Calculated properties

[harmonic transition-state theory on optB88-vdW//rev-vdW-DF2] reaction RuO(dmbd)* → Ru(dmbd)* + O* on Ru(0001), dmbd: 2,3-dimethylbutadiene (remark: the same calculation in rev-vdW-DF2 missed its lab check on barriers): log10 of the forward rate constant in s⁻¹ (200 °C) = 11.2, log10 of the forward rate constant in s⁻¹ (300 °C) = 11.4, log10 of the forward rate constant in s⁻¹ (400 °C) = 11.5, log10 of the backward rate constant in s⁻¹ (300 °C, per site at unit coverages) = 6.4
[harmonic transition-state theory on r²SCAN+rVV10//rev-vdW-DF2] Si2H6* → 2 SiH3* on O-precovered Mo(110) (8.0 O/nm²), cell cross-section 1.12 nm^2 (remark: the same calculation in rev-vdW-DF2 missed its lab check on clean surfaces' barriers; the layer rearranges into a higher form than its reference, and a lower one may exist; an adsorbate has partly split; an adsorbed state may be short-lived; it may split as it lands): log10 of the forward rate constant in s⁻¹ (200 °C) = 5.9, log10 of the forward rate constant in s⁻¹ (300 °C) = 7.2, log10 of the forward rate constant in s⁻¹ (400 °C) = 8.1